DFT results

r2SCAN with HSE06 band edges gives a Mn interstitial defect in Cu2O (cuprous oxide) (Pn-3m) (remark: a lower state may be missing; spin-orbit coupling matters here, and is left out; less sure for a partly filled d or f shell; the guest may have taken a host atom's site) an ε(2+/+) − Ev of 0.59 eV and an Ec − ε(2+/+) of 1.44 eV.
HISS gives C on O's site next to a vacancy of O in β-Ga2O3 (C2/m) (on the O site with 3 Ga neighbours at a mean 1.91 Å and the O site with 4 Ga neighbours at a mean 2.01 Å, net spin 1 μB at charge +1 and 0 μB at charge 0, in a metastable form at charge 0) (remark: one charge is never the lowest (negative U); this method missed its lab check) an ε(+/0) − Ev of 4.68 eV and an Ec − ε(+/0) of 0.72 eV.
DFT-HSE06 predicts that the F–Li complex (F_{O}–Li_{Be}) in wurtzite beryllium oxide (global-minimum configuration found for each charge state) (remark: not checked against measurements) has an ε(+/0) − Ev of 0.21 eV, a pressure coefficient of the energy separation from the VBM up to the (+1/0) level of -9 meV/GPa and a pressure derivative of the (+1/0) level depth below the conduction-band minimum of 59 meV/GPa.
DD-r2SCAN predicts that Cr on Ti's site in tetragonal SrTiO3 (I4/mcm) (net spin 1 μB at charge +1 and 2 μB at charge 0) (remark: depends on the cell's size; may include a distortion of the host itself) has an ε(+/0) − Ev of 0.98 eV and an Ec − ε(+/0) of 2.77 eV.
DFT-r2SCAN gives a Mn atom occupying an In lattice site in zinc-blende indium phosphide (F-43m) (global-minimum configuration found for each charge state) an ε(0/-) − Ev of 0.17 eV, a pressure coefficient of the energy separation from the VBM up to the (0/-1) level of 12 meV/GPa and a pressure derivative of the (0/-1) level depth below the conduction-band minimum of 73 meV/GPa. Experiment gives InP (F-43m) a defect level above the valence band of 0.22 eV (for Mn, acceptor (-/0), substitutional on cation site).
r2SCAN+rVV10 predicts that Al on Sn's site in free-standing monolayer SnSe (puckered) (remark: the same atoms are lower as another defect; such values missed their lab check) has an ε(0/-) − Ev of 1.06 eV, an Ec − ε(0/-) of 0.33 eV and an absolute (0/-1) transition level (vacuum level = 0) of -3.59 eV.
DD-RSH-CAM predicts that a Cd atom occupying an In lattice site in ordered In0.75Al0.25As (P-43m) (ordered alloy) (remark: spin-orbit coupling matters here, and is left out; may be too deep; this method missed its lab check) has an ε(0/-) − Ev of 0.25 eV and an Ec − ε(0/-) of 0.91 eV.
DFT-r2SCAN predicts that N on C's site next to Sn on C's site in C (Fd-3m) (in its lowest form at each charge) has an ε(0/-) − Ev of 3.28 eV, a pressure coefficient of the energy separation from the VBM up to the (0/-1) level of 4 meV/GPa and a pressure derivative of the (0/-1) level depth below the conduction-band minimum of 2 meV/GPa.
r2SCAN with HSE06 band edges gives Ni on Si's site in ZrSiO4 (I41/amd) (remark: less sure for a partly filled d or f shell; the host's gap may be too narrow; this method missed its lab check) an ε(+/0) − Ev of 1.04 eV, an Ec − ε(+/0) of 5.41 eV, an ε(0/-) − Ev of 1.80 eV, an Ec − ε(0/-) of 4.65 eV, an ε(-/2-) − Ev of 3.68 eV and an Ec − ε(-/2-) of 2.76 eV.
DFT-HSE06 predicts that As on Si's site next to N on C's site in 4H-SiC (P63mc) (in its lowest form at each charge) (remark: the pair may not be bound; not checked against measurements) has an ε(2+/+) − Ev of 1.79 eV, a pressure coefficient of the energy separation from the VBM up to the (+2/+1) level of 20 meV/GPa and a pressure derivative of the (+2/+1) level depth below the conduction-band minimum of -18 meV/GPa.
DFT-HSE06 predicts that Pb on Ta's site in Ta3N5 (Cmcm) (on the 8f site with 6 N neighbours at a mean 2.09 Å) (remark: spin-orbit coupling matters here, and is left out; a charge may not be stable; not checked against measurements) has an ε(-/3-) − Ev of 2.21 eV and an Ec − ε(-/3-) of 0.07 eV.
DFT-r2SCAN predicts that a Mg atom occupying a B lattice site in hexagonal boron nitride (total spin moment of 1 μB in the 0 charge state and 0 μB in the -1 charge state) (remark: it has rearranged away from the named sites; this method missed its lab check) has an ε(0/-) − Ev of 1.53 eV and an Ec − ε(0/-) of 3.26 eV.
DFT-HSE06 predicts that Mn on Ga's site next to O on N's site in wurtzite GaN (P63mc) (in its lowest form at each charge) (remark: the pair may not be bound; not checked against measurements) has an ε(2+/+) − Ev of 0.29 eV, a pressure coefficient of the energy separation from the VBM up to the (+2/+1) level of 2 meV/GPa and a pressure derivative of the (+2/+1) level depth below the conduction-band minimum of 36 meV/GPa.
HISS predicts that the N–F complex (N_{O}–F_{i}) in quartz (silica) (P3221) (total spin moment of 1 μB in the +1 charge state and 0 μB in the 0 charge state) (remark: this method missed its lab check) has an ε(+/0) − Ev of 2.32 eV and an Ec − ε(+/0) of 6.66 eV.
DD-RSH-CAM gives a Zr atom occupying an In lattice site in ordered In0.5Al0.5P (P-4m2) (remark: less sure for a partly filled d or f shell; a lower state may be missing; a charge may not be stable; this method missed its lab check) an ε(0/-) − Ev of 2.32 eV and an Ec − ε(0/-) of 0.05 eV.
r2SCAN with HSE06 band edges predicts that a H atom occupying an O lattice site in alpha-alumina (R-3c) (remark: the carriers may be the host's own; a charge may not be stable; the host's gap may be too narrow; this method missed its lab check) has an ε(0/-) − Ev of 7.16 eV and an Ec − ε(0/-) of 0.95 eV.